First-principles data

| formula | case | theory | remark | result |
|---|---|---|---|---|
| amorphous InGaZnO4 | O atom (bonded to 1 In, 1 Ga and 1 Zn; 3.58 Å from the defect) at interstitial H (charge +1; as a hydroxyl; nearest metals Zn at 2.5 Å, Zn at 2.5 Å, In at 2.6 Å, In at 2.8 Å and In at 3.1 Å) | LAK on r²SCAN geometries | such values missed their lab check; a learned potential made the glass; includes a lasting rearrangement of the glass; the sign means little, as η is near 1 | oxygen-17 quadrupolar coupling C_Q 4.77 MHz |
| hydroxylated monoclinic HfO2(-111), with 2.3 terminal OH, 2.3 bridging OH and 2.3 H2O per nm² | band of the wag of OH2 bonded to Hf (mixed with the rock of OH2 bonded to Hf; the higher in wavenumber of 2 such; 3 modes per cell), 1.3 nm² cell | PBEsol | such values missed their lab check in r2SCAN+rVV10 | harmonic band position averaged over modes with intensities as weights 1108 cm⁻¹ |
| H loss from cyclic CH(SiH2)CHCHCHCH* to cyclic CH(SiH)CHCHCHCH* and adsorbed H on Si-terminated NiSi2(111) | - | optB88-vdW//rev-vdW-DF2 | not checked against measurements | energy of reaction with all species adsorbed separately 0.12 eV |
| ReO2⁻ formation by electron attachment to gas-phase ReO2Br with loss of a neutral bromine atom | - | CCSD(T)//ωB97X-D3(BJ) | not checked against measurements; some of this molecule's thresholds have a large triples correction | reaction threshold energy from thermochemistry at 0 K 1.68 eV |
| Ti_2 cluster on a 1T-HfS2 monolayer | lowest total energy among the structures sampled, no cluster-surface reaction | rev-vdW-DF2 | the same calculation in r2SCAN+rVV10 missed its lab check | −E_form per atom of the adsorbed cluster, relative to isolated adatoms (positive = stable) -0.06 eV; detachment energy of one atom to an isolated adatom -0.12 eV; formation energy per atom with respect to bulk metal 0.76 eV; average binding energy per atom of the supported cluster, free-atom reference (positive = bound) 4.63 eV |
| thermal ALD of Ir on Ir(111) from IrCl(CO)3, then O2, then H2 | doses: 10 Pa for 2 s then 100 Pa for 10 s then 100 Pa for 10 s, with 5 s purges | a mean-field microkinetic model on r²SCAN+rVV10//rev-vdW-DF2 (worse than guessing on published processes) | this model missed its lab check; the model has no sink for the precursor's carbon, so any that stays limits growth | T_min of the ALD window (scan range 50–400 °C) 100 °C |
| wurtzite ZnO with Be on 41.7% of the cation sites | stress-free, one quasi-random Zn28Be20O48 cell | HSE06 | the same calculation in r2SCAN+rVV10 missed its lab check | optical dielectric constant normal to the c-axis 3.42; extraordinary component of the high-frequency dielectric tensor, E ∥ c 3.50 |
| reaction ZrI4* + Si* → ZrI3* + SiI* on Si-terminated ZrSi2(021) (axes c < a < b) | - | harmonic transition-state theory on r²SCAN+rVV10//rev-vdW-DF2 | the same calculation in rev-vdW-DF2 missed its lab check on barriers | log10 of the forward rate coefficient in s⁻¹ per surface site at 200 °C, for unit coverages of the reactants 6.8; log10 of the forward rate coefficient in s⁻¹ per surface site at 300 °C, for unit coverages of the reactants 7.7; log10 of the forward rate coefficient in s⁻¹ per surface site at 400 °C, for unit coverages of the reactants 8.4; log10 of the site-normalized backward rate constant in s⁻¹ at unit coverages, 300 °C 5.0 |